{"compound": "BaCaSc8Ga10", "space_group": "I4/mmm", "method": "v2-sregTM", "computed electronic band gap [eV]": 0.0}
{"compound": "TaNaN2", "space_group": "I-42d", "system": "neutral Ta self-interstitial, 32-atom cell, from the pure elements", "method": "MACE-MPA-0 (machine-learned potential)", "ΔEf [eV]": 3.0}
{"compound": "RbBr4", "space_group": "P1", "method": "EV93", "computed widest band gap in the vicinity of the Fermi level [eV]": 2.174, "computed occupied-unoccupied gap [eV]": 2.174}
{"compound": "Ga2AlAgBa", "space_group": "C2", "method": "r²SCAN", "computed electronic band gap [eV]": 0.0}
{"compound": "BaCuCoF6", "space_group": "C2", "system": "(100) surface, 5.6 Å film", "method": "PBEsol", "VBM depth below vacuum [eV]": 5.5}
{"compound": "ZnAg2SiO4", "space_group": "Pc", "system": "Si-site Cr, 1 in 4", "method": "r2SCAN+rVV10", "substitution energy [eV]": 3.3}
{"compound": "ZnPd2Sr", "space_group": "C2/m", "system": "neutral antisite Pd on the Sr sublattice (20-fold site), 36-atom cell, from the pure elements", "method": "PET-OMAD-S (machine-learned potential)", "ΔEf [eV]": 1.8}
{"compound": "AlNi2Mg", "space_group": "Fm-3m", "system": "(110) surface, 6.2 Å film", "method": "EAM (force field)", "surface formation energy [J m⁻²]": 0.9}